Calculated properties

r²SCAN predicts that trigonal Li₅B₄ (lithium boride) (P3̄m1, No. 164) has a density of 1.13 g/cm³, an energy above competing phases of 56 meV/atom, a cohesive energy of 3.79 eV/atom and a states at Fermi level of 0.21 per eV per atom.